Compound  Symmetry  Case  Functional  Remark  Result
Sc$_{2}$P  P4/nmm  -  vdW-DF-cx  -  near-Fermi-level density of states (DOS, window half-width ≈ 0.2 eV) 0.738 states/eV per atom
alpha-Sn  Fd$\bar{3}$m  -  PBEsol  -  near-Fermi-level density of states (DOS, window half-width ≈ 0.2 eV) 0.071 states/eV per atom
ZrRhCuSn  F$\bar{4}$3m  -  rMS-RPBEl  -  near-Fermi-level density of states (DOS, window half-width ≈ 0.2 eV) 0.289 states/eV per atom; mean Fermi speed 2.623 10⁵ m/s
Ca2PdAu  Fm-3m  -0.5% biaxial strain in the (110) plane  HSE06  -  near-Fermi-level density of states (DOS, window half-width ≈ 0.2 eV) 0.342 states/eV per atom; mean Fermi speed 8.486 10⁵ m/s; strain energy 0.300 meV atom⁻¹; mean in-plane stress (negative in compression) -0.412 GPa
AuIn  I4$_{1}$/amd  -  LDA  -  near-Fermi-level density of states (DOS, window half-width ≈ 0.2 eV) 0.396 states/eV per atom; mean Fermi speed 10.11 10⁵ m/s
Sc$_{2}$Co$_{3}$Ga  R$\bar{3}$m  under 2.5 GPa  HSE06  -  near-Fermi-level density of states (DOS, window half-width ≈ 0.2 eV) 0.453 states/eV per atom
Ba4SbAs  P4/mmm  -  r2SCAN+SOC  -  near-Fermi-level density of states (DOS, window half-width ≈ 0.2 eV) 0.595 states/eV per atom
ZrAuGe$_{2}$  P4/nmm  -  HSE06  -  near-Fermi-level density of states (DOS, window half-width ≈ 0.2 eV) 0.351 states/eV per atom; arithmetic mean of the Voigt and Reuss shear moduli 56.61 GPa; aggregate Young's modulus Y (VRH) 147.9 GPa; C$_{11}$ 185.1 GPa; C$_{12}$ 123.5 GPa; C$_{13}$ 89.40 GPa
Mo3S5Te  P31m  on the lattice of Hf3S5Te  LDA  doubtful: a control may not isolate what it is meant to, or may not be quite as described  near-Fermi-level density of states (DOS, window half-width ≈ 0.2 eV) 0.651 states/eV per atom
Ca$_{2}$AgCd  P4/mmm  -  MS0  -  near-Fermi-level density of states (DOS, window half-width ≈ 0.2 eV) 0.731 states/eV per atom
ZnSi$_{3}$  P$\bar{6}$m2  -  LDA  -  near-Fermi-level density of states (DOS, window half-width ≈ 0.2 eV) 0.380 states/eV per atom; mean Fermi speed 11.57 10⁵ m/s
Al$_{2}$In  C2/m  -  optPBE-vdW  -  near-Fermi-level density of states (DOS, window half-width ≈ 0.2 eV) 0.463 states/eV per atom
InAl2NSb2  Cm  on the lattice of InGa2NSb2  PBEsol  -  near-Fermi-level density of states (DOS, window half-width ≈ 0.2 eV) 0.176 states/eV per atom
Hf$_{2}$RhCu$_{3}$  P4mm  under 8 GPa  AM05  -  near-Fermi-level density of states (DOS, window half-width ≈ 0.2 eV) 0.491 states/eV per atom
TiTe4  P4/mcc  -  BEEF-vdW  -  near-Fermi-level density of states (DOS, window half-width ≈ 0.2 eV) 0.355 states/eV per atom
AlCoIrNi  Pmmm  -  MS-PBEl  -  near-Fermi-level density of states (DOS, window half-width ≈ 0.2 eV) 0.689 states/eV per atom; mean Fermi speed 3.728 10⁵ m/s; spin polarization near E$_{F}$ -13.57 %; largest local magnetic moment (spin contribution) 1.641 Bohr magnetons
InTe  Fm$\bar{3}$m  (111) biaxial strain, ε = +2.4%  LDA  -  near-Fermi-level density of states (DOS, window half-width ≈ 0.2 eV) 0.452 states/eV per atom; mean Fermi speed 10.14 10⁵ m/s; mean in-plane stress (negative in compression) 1.505 GPa
CuIn$_{2}$  Fm$\bar{3}$m  -  LDA  -  near-Fermi-level density of states (DOS, window half-width ≈ 0.2 eV) 0.322 states/eV per atom; mean Fermi speed 13.04 10⁵ m/s
FePd$_{7}$  Fm$\bar{3}$m  -  r2SCAN  -  near-Fermi-level density of states (DOS, window half-width ≈ 0.2 eV) 1.022 states/eV per atom; spin polarization near E$_{F}$ -59.25 %; largest local magnetic moment (spin contribution) 3.635 Bohr magnetons
TaCrC  P3m1  -  optB88-vdW  -  near-Fermi-level density of states (DOS, window half-width ≈ 0.2 eV) 0.450 states/eV per atom; mean Fermi speed 3.847 10⁵ m/s
NaRhF6  R-3  -  BLYP  -  near-Fermi-level density of states (DOS, window half-width ≈ 0.2 eV) 0.894 states/eV per atom; spin polarization near E$_{F}$ -99.99 %; largest local magnetic moment (spin contribution) 1.113 Bohr magnetons
TiFeCoSi  F-43m  -0.75% biaxial strain in the (001) plane  WC  -  near-Fermi-level density of states (DOS, window half-width ≈ 0.2 eV) 0.497 states/eV per atom; mean Fermi speed 2.177 10⁵ m/s; spin polarization near E$_{F}$ 96.22 %; largest local magnetic moment (spin contribution) 0.584 Bohr magnetons
TiCrN  P4/nmm  -  optB86b-vdW  -  near-Fermi-level density of states (DOS, window half-width ≈ 0.2 eV) 0.594 states/eV per atom
Sn$_{3}$TeSe$_{5}$  P3m1  -  optB88-vdW  -  near-Fermi-level density of states (DOS, window half-width ≈ 0.2 eV) 0.195 states/eV per atom